DFT results

At the r²SCAN level, Ca₅PuS₆ (C2/m, no. 12) shows a mean Bader basin volume V_Bader of Ca of 13.4 Å3, a mean Bader basin volume V_Bader of Pu of 21.7 Å3 and a mean Bader basin volume V_Bader of S of 31.7 Å3.

At the r²SCAN level, La4RhIr2 (C2/m) shows a mean Bader basin volume V_Bader of La of 26.5 Å3, a mean Bader basin volume V_Bader of Rh of 29.0 Å3 and a mean Bader basin volume V_Bader of Ir of 32.8 Å3.

According to r²SCAN, CaCo2B2N (I4/mmm) has a mean Bader basin volume V_Bader of Ca of 11.1 Å3, a mean Bader basin volume V_Bader of Co of 12.1 Å3, a mean Bader basin volume V_Bader of B of 6.9 Å3 and a mean Bader basin volume V_Bader of N of 13.2 Å3.

At the r²SCAN level, LaY₂Rh₂ (Cmcm, no. 63) shows a mean Bader basin volume V_Bader of La of 24.4 Å3, a mean Bader basin volume V_Bader of Y of 18.4 Å3 and a mean Bader basin volume V_Bader of Rh of 33.1 Å3.

According to r²SCAN, CaAg(CO₃)₂ (C2/c, no. 15) has a mean Bader basin volume V_Bader of Ag of 16.8 Å3, a mean Bader basin volume V_Bader of Ca of 12.1 Å3, a mean Bader basin volume V_Bader of C of 3.2 Å3 and a mean Bader basin volume V_Bader of O of 14.6 Å3.

According to r²SCAN, NbFe₃Al₂ (C2/m, no. 12) has a mean Bader basin volume V_Bader of Nb of 14.0 Å3, a mean Bader basin volume V_Bader of Fe of 16.4 Å3 and a mean Bader basin volume V_Bader of Al of 8.1 Å3.

According to r²SCAN+rVV10, C10H8N4O14SYb2 (C2/c) has a mean Bader basin volume V_Bader of Yb of 11.7 Å3, a mean Bader basin volume V_Bader of C of 7.5 Å3, a mean Bader basin volume V_Bader of O of 15.6 Å3, a mean Bader basin volume V_Bader of N of 13.8 Å3, a mean Bader basin volume V_Bader of H of 2.9 Å3 and a mean Bader basin volume V_Bader of S of 3.5 Å3.

At the r²SCAN level, Gd₂Sc₂Ga₂O (I4/mmm, no. 139) shows a mean Bader basin volume V_Bader of Gd of 20.9 Å3, a mean Bader basin volume V_Bader of Sc of 11.4 Å3, a mean Bader basin volume V_Bader of Ga of 33.5 Å3 and a mean Bader basin volume V_Bader of O of 12.2 Å3.

At the r²SCAN+rVV10 level, Cs₄Sn₃Br₁₀ (I4/mmm, no. 139) shows a mean Bader basin volume V_Bader of Cs of 42.4 Å3, a mean Bader basin volume V_Bader of Sn of 21.8 Å3 and a mean Bader basin volume V_Bader of Br of 42.2 Å3.

At the r²SCAN level, NdAuAs₂ (Pnma, no. 62) shows a mean Bader basin volume V_Bader of Nd of 19.4 Å3, a mean Bader basin volume V_Bader of Au of 20.1 Å3 and a mean Bader basin volume V_Bader of As of 24.1 Å3.

According to r²SCAN, Ra2Sc2O5 (Pbam) has a mean Bader basin volume V_Bader of Ra of 26.4 Å3, a mean Bader basin volume V_Bader of Sc of 9.5 Å3 and a mean Bader basin volume V_Bader of O of 15.2 Å3.

According to r²SCAN+U, Ba₂Cu₂NiF₁₂ (P1̄, no. 2) has a mean Bader basin volume V_Bader of Ba of 23.3 Å3, a mean Bader basin volume V_Bader of Cu of 7.1 Å3, a mean Bader basin volume V_Bader of Ni of 8.2 Å3 and a mean Bader basin volume V_Bader of F of 12.9 Å3.

According to r²SCAN, Y₅InSi₂ (I4/mcm, no. 140) has a mean Bader basin volume V_Bader of Y of 19.4 Å3, a mean Bader basin volume V_Bader of In of 46.8 Å3 and a mean Bader basin volume V_Bader of Si of 32.4 Å3.

According to r²SCAN, Ag₂AuAsS₄ (I4̄, no. 82) has a mean Bader basin volume V_Bader of Ag of 22.0 Å3, a mean Bader basin volume V_Bader of Au of 24.9 Å3, a mean Bader basin volume V_Bader of As of 15.3 Å3 and a mean Bader basin volume V_Bader of S of 24.0 Å3.

According to r²SCAN, Y₃Ir₂Cu₂Si₄ (Immm, no. 71) has a mean Bader basin volume V_Bader of Y of 15.2 Å3, a mean Bader basin volume V_Bader of Ir of 21.4 Å3, a mean Bader basin volume V_Bader of Cu of 18.6 Å3 and a mean Bader basin volume V_Bader of Si of 17.0 Å3.

According to r²SCAN, Ca2Ag3Ga4Sn (P-4m2) has a mean Bader basin volume V_Bader of Ca of 15.1 Å3, a mean Bader basin volume V_Bader of Ag of 24.2 Å3, a mean Bader basin volume V_Bader of Ga of 20.8 Å3 and a mean Bader basin volume V_Bader of Sn of 25.7 Å3.